First-principles data

LAK on r2SCAN geometries gives an O atom (bonded to 2 In and 2 Ga at 1.88 to 2.19 Å) in amorphous In-Ga mixed oxide with a molar In-to-Ga ratio of 3:1 (pristine, quenched model 4) (remark: such values missed their lab check; a learned potential made the glass) a quadrupole coupling C_Q of ¹⁷O of -2.61 MHz.
CCSD(T)//ωB97X-D3(BJ) gives the gas-phase ion-pair formation e⁻ + IrF3(NH2) → IrF2(NH2)⁺ + F⁻ + e⁻ (remark: not checked against measurements) a thermochemical threshold energy at 0 K of 9.16 eV.
optB88-vdW//rev-vdW-DF2 gives CCN(ads) → CN(ads) + C(ads) on Si-terminated NbSi2(10-12) (remark: not checked against measurements; the surface itself rearranges) a reaction energy (each species adsorbed separately) of 0.66 eV.
HSE06 predicts that near-interfacial V_O defect with one S atom added, a-HfO2 on a-InGaZnO4 (distance from interface 1 into the amorphous InGaZnO4: 0.8 Å) (remark: one site in one model; a metastable level; the glass itself may hold the carrier; includes a wider rearrangement of the stack; this method missed its lab check) has a transition level above valence band of amorphous InGaZnO4 (+1/0) of 1.79 eV.
PBEsol on r2SCAN+rVV10 geometries predicts that an O-site vacancy at the (100)-plane 180° domain wall in Pca2₁ orthorhombic Hf0.5Zr0.5O2 (no sign change of the tetragonal order parameter at the wall, polar sheets in register, layer-by-layer cation order along c, charge +2 defect at (x, y, z) = (0.25, 0.25, 0.25) of the nonpolar parent cell, 4-fold O site, one every 51 Å² of wall, O remains in its metal tetrahedron during wall migration) (remark: not checked against measurements; the periodic cell distorts the wall's potential step; the wall slides freely from some places; the fixed cell favours places midway through a step; depends on the cell's width; uncorrected for its images' field, which can attract the wall) has a highest overall climb for the wall to pass the defect (easier direction) of 0.774 eV and a highest overall climb for the wall to pass the defect (harder direction) of 0.825 eV.
LAK on r2SCAN geometries gives an In atom (bonded to 5 O; 3.86 Å from the defect) at interstitial H (charge +1; as a hydroxyl; nearest metals Ga at 2.3 Å, Ga at 2.3 Å, Zn at 2.7 Å, In at 2.8 Å and Zn at 3.0 Å) in a-In–Ga–Zn–O with cation ratio In:Ga:Zn = 2:1:2 (remark: such values missed their lab check, which had only other elements; a learned potential made the glass; the sign means little, as η is near 1) a quadrupole coupling C_Q of ¹¹⁵In of -197 MHz.
RPBE predicts that HI adsorbed on bare CoSi2(111), ending in a Si-Co-Si trilayer (coverage 0.91 per nm², reacted: split into I (on Co and Si) and H (on Co), 1 I-H bond opened) (remark: not checked against measurements; other products may be lower) has a reactive adsorption energy from the gas (negative if exothermic) of -1.35 eV.
rev-vdW-DF2 predicts that WOBr2* dissociation to WBr2* + O* at the (110) surface of tungsten (remark: this method puts whole depositions too far uphill) has a reaction energy (each species adsorbed separately) of -0.92 eV.